A Zn atom (bonded to 3 O and 1 H; to 4 O without the defect; 1.74 Å from the defect) at an O vacancy holding one H (charge -1; as H on metal; the missing O was bonded to 1 Ga and 2 Zn; nearest metals Zn at 1.8 Å, Zn at 2.1 Å, Zn at 2.7 Å, Zn at 2.7 Å and Ga at 2.9 Å) in amorphous GaZnO_x (Ga/Zn = 1/5) was studied in HSE06 on r2SCAN geometries (remark: such values missed their lab check; a learned potential made the glass; metals trap two of the electrons, and in HSE06 such forms are almost never as stable as charge +1), where its quadrupole coupling C_Q of ⁶⁷Zn equals -23.8 MHz.
Within HSE06 (partly with r2SCAN force constants) + T-matrix and Boltzmann transport, an Al_{C} center in 4H-SiC [P6₃mc] (4H, hex. C site, net charge -1, 1E+20 defects/cc, excl. free-carrier scattering) (remark: the same calculation in r2SCAN missed its lab check on dopants that give free carriers; the defect's scattering is probably a little low; from a small supercell, whose images affect the defect strongly) is found to have a mean phonon-defect scattering rate from the force-constant change alone (2 THz) of 0.29 ns⁻¹, a mean phonon-defect scattering rate from the force-constant change alone (3 THz) of 1.6 ns⁻¹, a mean phonon-defect scattering rate from the force-constant change alone (4 THz) of 5.7 ns⁻¹, a mean phonon-defect scattering rate from the force-constant change alone (6 THz) of 86 ns⁻¹, a mean phonon-defect scattering rate from the force-constant change alone (8 THz) of 200 ns⁻¹ and a mean phonon-defect scattering rate from the force-constant change alone (12 THz) of 130 ns⁻¹.
Within transition-state theory on RPBE//r2SCAN+rVV10, the reaction N-H* + InMe3 → N-InMe2* + CH4 (first ligand exchange) on β-Si3N4(0001) with 6.0 NH2 and 6.0 NH per nm² (1.50 nm² cell) (remark: r2SCAN+rVV10 missed its lab check on barriers) is found to have a log10 of the rate of crossing the barrier in s⁻¹ (from the gas at 1 Torr, per free site, 100 °C) of -16.9, a log10 of the rate of crossing the barrier in s⁻¹ (from the gas at 1 Torr, per free site, 200 °C) of -13.4, a log10 of the rate of crossing the barrier in s⁻¹ (from the gas at 1 Torr, per free site, 300 °C) of -11.2 and a log10 of the rate of crossing the barrier in s⁻¹ (from the gas at 1 Torr, per free site, 400 °C) of -9.5.
A B atom (bonded to 3 F, and to 2 Ru of the surface) of intact adsorbed BF3 on clean (110)-oriented RuAl surface (θ = 1.00 nm⁻²) was studied in PBEsol ΔSCF on r2SCAN+rVV10 geometries (remark: not checked against measurements), where its core-level B 1s binding-energy shift (relative to B bonded to 3 F in gaseous BF3, after adding the adsorbate-free surface's work function) equals -5.07 eV.
the gas-phase reaction Ni(MeCp)2 + NH3 → Ni(MeCp)(NH2) + MeCpH was studied in ωB97M-V//PBE0-D3(BJ) (remark: not checked against measurements; the barrier from the reactants' complex may be much higher), where its activation enthalpy at 298 K (one step, from separated reactants) equals 131.2 kJ/mol, its Gibbs energy of activation at 298 K and 1 bar (one step, from separated reactants) equals 177 kJ/mol, its Gibbs energy of activation at 500 K and 1 bar (one step, from separated reactants) equals 208 kJ/mol and its Gibbs energy of activation at 700 K and 1 bar (one step, from separated reactants) equals 240 kJ/mol.
a regular O atom near the interface of amorphous SiO2 on amorphous InGaZnO4 (model 2) (4.4 Å into the amorphous InGaZnO4 from interface 2, total charge +1, reaction: O-H → H on another O, sought towards the channel's middle) was studied in HSE06 + transition-state theory with a kT/h prefactor (remark: one path at one site in one model; not checked against measurements), where its log10 of the zero-point-corrected forward rate per second (at 125 °C) equals 2.8 and its log10 of the zero-point-corrected forward rate per second (at 400 °C) equals 7.2.
F/Ru(0001) with 1.3 F atoms nm⁻² adsorbed on the originally clean surface (surface area of 0.76 nm² per cell) was studied in r2SCAN+rVV10, where its mean Bader charge (added F bonded to 3 Ru, in an fcc hollow) equals -0.67 e and its mean F-Ru bond length (added F bonded to 3 Ru, in an fcc hollow) equals 2.248 Å.
Within CCSD(T)//ωB97X-D3(BJ), gaseous Ni(CO)2(PH3) (name: dicarbonyl(phosphine)nickel) (remark: not checked against measurements; a large triples correction) is found to have a vertical ionization energy of 8.08 eV and an adiabatic ionization energy of 7.49 eV.
an interstitial N2 molecule in amorphous In-Ga-Zn oxide (In:Ga:Zn = 10:1:1) (Fermi level at the conduction band minimum, against N2 gas) was studied in DD-PBE0 (remark: a learned potential made the glass; not checked against measurements; without dispersion), where its standard deviation over sites beside voids of the formation energy (charge 0) equals 0.46 eV.
Within CCSD(T)//ωB97X-D3(BJ), the gas-phase ion-pair formation e⁻ + WI2 → WI⁺ + I⁻ + e⁻ (remark: not checked against measurements) is found to have a thermochemical threshold energy at 0 K of 7.75 eV.
Ta(NH₂)₃⁺ formation from gas-phase TaO(NH₂)₃ (e⁻ + TaO(NH₂)₃ → Ta(NH₂)₃⁺ + O + 2e⁻) was studied in r2SCAN-D4//ωB97X-D3(BJ) (remark: not checked against measurements), where its thermochemical threshold energy at 0 K equals 13.98 eV.
Mg on Hf's site in monoclinic HfO2 [P21/c] (net spin 0 μB at charge 0 and 1 μB at charge -1) was studied in hybrid DFT (HSE06) (remark: one charge is never the lowest (negative U); one vibration describes it poorly; such values missed their lab check), where its effective phonon energy (charge 0, along the 0/-1 configuration coordinate) equals 84 meV, its Huang Rhys factor (charge -1, from the geometry of charge 0) equals 120 and its effective phonon energy (charge -1, along the 0/-1 configuration coordinate) equals 34 meV.
one Ta atom on substrate-free monolayer 1H-MoTe₂ with one vacant Mo site was studied in rev-vdW-DF2 on r2SCAN+rVV10 geometries (remark: not checked against measurements; leaving the opening costs more), where its barrier to pass through the sheet from its deepest site equals 7.34 eV.
Mn4 cluster adsorbed on clean GaN(101̄0) (lowest-energy structure found, unreacted with the surface) was studied in DFT (PBEsol) (remark: the same calculation in r2SCAN+rVV10 missed its lab check; a much lower form may have been missed; the flat form isn't level), where its binding energy per atom against isolated adatoms (positive if bound) equals 0.55 eV, its energy to detach one atom as an isolated adatom equals 1.44 eV, its binding energy per atom against free atoms (positive if bound) equals 3.07 eV and its energy to split into adsorbed clusters of 2 and 2 atoms equals 1.08 eV.
a 5-atom Co cluster on the bare, p(2×2)-reconstructed Si(100) surface with buckled dimers was studied in r2SCAN+rVV10 (remark: this method missed its lab check; reactions weren't searched for, so a lower one may exist), where its energy of a form that breaks surface bonds, relative to the lowest intact form equals -0.76 eV.
a free-standing (110) film of 8 cation layers cut from polar orthorhombic (Pca21) ZrO2 (polar axis c, with 1 × (3 O replaced by 2 N) on each face per 37 Å² cell) was studied in r2SCAN+rVV10 (remark: not checked against measurements), where its mean cation Bader charge in cation layer 1 (counted from the surface, mean of both faces) equals 2.47 e, its mean cation Bader charge in cation layer 2 (counted from the surface, mean of both faces) equals 2.57 e, its mean cation Bader charge in cation layer 3 (counted from the surface, mean of both faces) equals 2.67 e and its mean cation Bader charge in cation layer 4 (counted from the surface, mean of both faces) equals 2.68 e.
SiHCl₃ adsorbed on the clean, buckled-dimer Ge(100)-p(2×2) surface (coverage 0.78 per nm², reacted: split into SiHCl2 (on Ge) and Cl (on Ge), 1 Si-Cl bond opened) was studied in ωB97M-V//r2SCAN+rVV10 (remark: the same calculation in r2SCAN+rVV10 missed its lab check; other products may be lower), where its reactive adsorption energy from the gas (negative if exothermic) equals -1.80 eV.
Within HSE06 on r2SCAN geometries, an O atom (bonded to 1 In, 1 Ga and 2 Zn; 3.74 Å from the defect) at interstitial H (charge +1; as a hydroxyl; nearest metals Zn at 2.5 Å, In at 2.6 Å, Ga at 2.9 Å, Zn at 2.9 Å and Zn at 3.1 Å) in amorphous InGaZnO₄ generated with a cooling rate of 3 K/ps (remark: such values missed their lab check; a learned potential made the glass; includes a lasting rearrangement of the glass) is found to have a quadrupole coupling C_Q of ¹⁷O of -1.81 MHz.
A free-standing 0.61 nm thick (110) film of NiAl [Pm-3m] (3 atomic layers, with 8.6 O atoms/nm² adsorbed in an ordered layer on the top face, 300 K, current along [001]) was studied in PBEsol on rescaled r2SCAN geometries (remark: not checked against measurements), where its ballistic conductance per width (Fermi level shifted by -0.2 eV) equals 6.65 G₀/nm, its ballistic conductance per width (Fermi level shifted by -0.1 eV) equals 6.74 G₀/nm, its ballistic conductance per width (Fermi level shifted by +0.1 eV) equals 5.36 G₀/nm and its ballistic conductance per width (Fermi level shifted by +0.2 eV) equals 4.59 G₀/nm.
Within r2SCAN with semicore states, an O atom (bonded to 2 In and 1 Ga at 1.88 to 2.15 Å) in amorphous phase of In-Ga-Zn-O with 4:1:1 cation stoichiometry (quenched structure 2, no defects) (remark: such values missed their lab check; a learned potential made the glass) is found to have a quadrupole coupling C_Q of ¹⁷O of 4.89 MHz.
A C atom (in C6H14NSi; bonded to H, N and 2 C; one of 2 alike) of reacted SiH3(NiPr2) (split into C6H14NSi (on Ir and O), 2 × H (on Ir) and OH (with O from the slab, with no bond to the surface)) on (2×2)-O_fcc/Ir(111) at θ_O = 0.25 (θ = 0.98 nm⁻²) was studied in r2SCAN ΔSCF on r2SCAN+rVV10 geometries (remark: not checked against measurements; other products may be lower), where its core-level C 1s binding-energy shift (relative to C bonded to H, N and 2 C in gaseous SiH3(NiPr2), after adding the adsorbate-free surface's work function) equals -1.06 eV, its initial-state part of the C 1s shift (relative to C bonded to H, N and 2 C in gaseous SiH3(NiPr2), after adding the adsorbate-free surface's work function) equals 0.84 eV and its final-state (screening) part of the C 1s shift (relative to C bonded to H, N and 2 C in gaseous SiH3(NiPr2), after adding the adsorbate-free surface's work function) equals -1.90 eV.
Within r2SCAN+rVV10, strontium-doped Hf₀.₅Zr₀.₅O₂, monoclinic P21/c polymorph, 3.12% cation-site substitution, 1.56% of O sites vacant as compensation (film constrained in plane to the (001) net of the polar phase, biaxially strained by -1%, own lowest-energy orientation, alloy modeled by one Zr₁₆Hf₁₅SrO₆₃ SQS) is found to have a mean Bader charge of Sr of 1.59 e, a mean Bader charge of Hf of 2.71 e, a mean Bader charge of Zr of 2.68 e and a mean Bader charge of O of -1.35 e.
Within PBE0-D3(BJ)//ωB97X-D3(BJ), the gas-phase protolysis RhCp(CO)2 + CH3OH → Rh(CH3O)(CO)2 + CpH (remark: the same calculation in ωB97M-V missed its lab check on transition metals' reaction enthalpies) is found to have a reaction enthalpy at 298 K of 175.7 kJ/mol.
Mo in place of one Rh atom 2.2 Å below the stepped Rh(211) surface was studied in rev-vdW-DF2 (remark: this method missed its lab check on pure metals), where its substitution energy (Mo taken from solid Mo, Rh returned to solid Rh) equals -1.18 eV and its segregation energy (from the like site 4.5 Å deep, negative if this site is favored) equals -0.32 eV.
the homogeneous gas reaction in which MoCl₄ oxidatively adds SiH₄ to afford MoH(SiH₃)Cl₄ was studied in r2SCAN-D4//ωB97X-D3(BJ) (remark: the same calculation in ωB97M-V missed its lab check on transition metals' reaction enthalpies; a species has a lower, rearranged form), where its reaction enthalpy at 298 K equals 112.3 kJ/mol.
An O atom (bonded to 1 In, 2 Ga and 1 Zn at 1.90 to 2.32 Å) in amorphous phase of In-Ga-Zn-O with 1:4:1 cation stoichiometry (quenched structure 1, no defects) was studied in r2SCAN with semicore states (remark: such values missed their lab check; a learned potential made the glass), where its quadrupole coupling C_Q of ¹⁷O equals 4.06 MHz.
Y/Ge co-doped ZrO₂ (6.25/3.12 cat.%, antipolar o-phase, Pbca) with 1.56% of its O sites vacant for charge balance (fully relaxed, single Zr₂₉Y₂GeO₆₃ SQS) was studied in r2SCAN+rVV10, where its mean Bader charge of Y equals 2.25 e, its mean Bader charge of Zr equals 2.68 e, its mean Bader charge of Ge equals 2.52 e and its mean Bader charge of O equals -1.35 e.
the reaction CH3C(CH2)NCHC* → CH3C(CH)NCHC* + H* on Si-terminated CoSi2(111) was studied in optB88-vdW//rev-vdW-DF2 (remark: not checked against measurements), where its reaction energy (each species adsorbed separately) equals -0.42 eV.
Within ωB97M-V//ωB97X-D3(BJ), gaseous Hf(NMe2)(OEt) (name: (dimethylamido)(ethoxo)hafnium) (remark: not checked against measurements) is found to have a vertical ionization energy of 6.29 eV and an adiabatic ionization energy of 5.97 eV.
Within a collision-limit estimate on r2SCAN-D4//PBE0-D3(BJ) with Lindemann falloff, the gas-phase reaction WO2I → WO2 + I (remark: not checked against measurements) is found to have a log10 of an upper bound on the rate constant in s⁻¹ (300 °C, in 100 Pa of N2) of -18.0.
The reaction Hf(NMe2)4 → Hf(NMe2)3* + NMe2* (Hf(NMe2)4 = tetrakis(dimethylamido)hafnium) on bare W(110) (1.13 nm² cell, gas at 10 Pa) was studied in transition-state theory on rev-vdW-DF2//r2SCAN+rVV10 (remark: this method missed its lab check on sticking probabilities; a higher saddle may lie on the way; the product can fall back, so it assumes a further step that takes 1 s; with estimated vibrations), where its log10 of the net rate per site in s⁻¹, ignoring competing reactions (150 °C) equals 3.8, its log10 of the net rate per site in s⁻¹, ignoring competing reactions (250 °C) equals 3.2, its log10 of the net rate per site in s⁻¹, ignoring competing reactions (350 °C) equals 2.8 and its log10 of the net rate per site in s⁻¹, ignoring competing reactions (450 °C) equals 2.4.
A Ga atom (bonded to 4 O; 3.77 Å from the defect) at an O vacancy (charge +2; the missing O was bonded to 3 Ga; nearest metals Ga at 2.0 Å, Ga at 2.1 Å, Ga at 2.5 Å, In at 3.0 Å and Ga at 3.3 Å) in amorphous InGaO_x (In/Ga = 1/5) was studied in HSE06 on r2SCAN geometries (remark: such values missed their lab check; a learned potential made the glass), where its quadrupole coupling C_Q of ⁷¹Ga equals -22.6 MHz.